Simulation summary

## Si(100)-(2×1):Br with one Br per dimer Si atom, recoil ejection of SiBr from the surface, 17.36 eV of recoil energy imparted along the outward normal to the entire SiBr moiety, attached via 3 Si–Si bonds with its Si lying 2.10 Å beneath the topmost atom, 1.18 nm² simulation cell, 0 K, single run
r2SCAN molecular dynamics results
force on the SiBr group directed back towards the surface at 9.39 fs: 3.37 eV/Å
force on the SiBr group directed back towards the surface at 19.23 fs: 4.62 eV/Å
force on the SiBr group directed back towards the surface at 29.38 fs: 4.08 eV/Å
force on the SiBr group directed back towards the surface at 39.95 fs: 1.94 eV/Å
force on the SiBr group directed back towards the surface at 52.88 fs: 1.58 eV/Å
force on the SiBr group directed back towards the surface at 64.61 fs: 1.48 eV/Å